Simulation summary

## amorphous SiO2 with 4.1 OH per nm², reaction [C2H3O2]* + CoCp2 → C5H5* + [C2H3O2]Co(C5H5) (CoCp2 = bis(cyclopentadienyl)cobalt) at a full inhibitor layer of acetic acid (bound by AcOH + OH* → C2H3O2* + H2O; 3.4 per nm²), less one molecule per cell,, 1.45 nm² cell, gas at 10 Pa
transition-state theory on rev-vdW-DF2//r2SCAN+rVV10 results
remark: not checked against measurements; a higher saddle may lie on the way; from a constrained structure, not a true saddle; one patch of a glass that a learned potential made; the slab has a lower form; with estimated vibrations
log10(r_net / s⁻¹) per site at 150 °C, competing reactions neglected: -19.7
log10(r_net / s⁻¹) per site at 250 °C, competing reactions neglected: -16.1
log10(r_net / s⁻¹) per site at 350 °C, competing reactions neglected: -13.7